ZnPdPt₂Mg₄ (space group R3̄m) | r2SCAN | compression modulus 105 GPa
Au₂SiSTe₂ (space group I4mm) | PET-OMat-S (machine-learned potential) | G_Hill 17.09 GPa | polycrystalline Young's modulus (Hill) 46.58 GPa | Poisson's ratio (Voigt–Reuss–Hill average) 0.363 | polycrystalline longitudinal sound velocity 3.076 km/s | transverse sound velocity v_t of the polycrystalline aggregate 1.427 km/s | Debye temperature Θ_D from the average sound velocity 167.3 K
BiY₂O₂ (space group I4/mmm) | HSE06 | compression modulus 75 GPa
USbBi (space group P4/nmm), (100)-plane biaxial strain: +1.2% | PBEsol | c-axis length 8.749 Å | volumetric mass density 11.47 g cm⁻³ | average nearest-neighbour interatomic distance 3.083 Å | minimum first-shell distance around Bi 3.069 Å | longest Bi bond length in the first coordination shell 3.807 Å | perpendicular strain ε_⊥ along the (100) normal -1.391 %
Mn₃Mg₃Se₂Te₄ (space group P3m1) | PBEsol+U | maximum site-projected spin moment 4.380 μ_B
CoPt3Ni4 (space group P4/mmm) | EAM (force field) | lowest zone-centre optic mode frequency (negative when imaginary) 52.02 cm⁻¹
Cr2GaN (space group R-3m) | MACE-MPA-0 (machine-learned potential) | Debye temperature Θ_D from the average sound velocity 442.8 K
Ca2Ti2SnO8 (space group C2/m), +3% uniaxial strain along [001], other dimensions held | r2SCAN (remark: doubtful: two programs disagree under PBEsol) | energy difference ΔE with respect to the unstrained lattice 9.284 meV/atom
MgTaIr2 (space group Fm-3m) | PET-OMat-S (machine-learned potential) | mean atomic volume 15.8 Å³ per atom
C₁₁H₁₂FAtN₄O₃ (space group P1) | r2SCAN+rVV10 | electron effective mass m* 1.88 mₑ
CoRhIrV (space group Pmmm), under 8 GPa pressure | r2SCAN+rVV10 | mean atomic volume 12.2 Å³ per atom
WTaHf₂S₈ (space group P3m1) | rVV10 | lowest zone-centre optic mode frequency (negative when imaginary) 18.33 cm⁻¹
Ga₅CoZr (space group P4/mmm) | HSE06 | mean density of states in a window of roughly ±0.2 eV centred on E_F 0.271 states/eV per atom
SbGaNAs (space group Pmm2) | HSE06 | calculated band gap E_g 0.00 eV
alpha-molybdenum diboride (space group P6/mmm) | r2SCAN+rVV10 | elastic tensor component C13 240.9 GPa | elastic tensor component C33 398.9 GPa | elastic tensor component C44 152.8 GPa | Poisson's ratio (Voigt–Reuss–Hill average) 0.274 | polycrystalline longitudinal sound velocity 8.519 km/s | transverse sound velocity v_t of the polycrystalline aggregate 4.750 km/s
aluminium titanate (Al₂TiO₅) (space group Pnnm), under 20 GPa pressure | r2SCAN | mean atomic volume 10.5 Å³ per atom
C6H4ClN3 (space group P-1) | LDA | calculated direct gap E_g,dir 2.729 eV
Ga₅Sb₂AsS₃ (space group Pmm2) | r2SCAN | mean atomic volume 25.8 Å³ per atom
Al₆Ru₂Ta (space group Fmmm) | PET-OMat-S (machine-learned potential) | formation enthalpy -0.39 eV atom⁻¹
Sc₂SnSe₂Te₂ (space group C2), Imm2 ordering | LC-ωPBE | calculated band gap E_g 4.25 eV
CuInC4N4 (space group P-43m) | HSE06 | calculated band gap E_g 4.65 eV
C11H20As2O3 (space group P1) | HSE06+D3(BJ) | calculated band gap E_g 4.19 eV
Be₂Ge₂P₃As (space group C2) | PET-MAD-S 1.6 (machine-learned potential) | mean atomic volume 18.1 Å³ per atom
SmSF (space group P4/nmm), under 4 GPa pressure | mTASK | mean density of states in a window of roughly ±0.2 eV centred on E_F 0.957 states/eV per atom | spin polarisation near the Fermi level 99.92 % | maximum site-projected spin moment 5.086 μ_B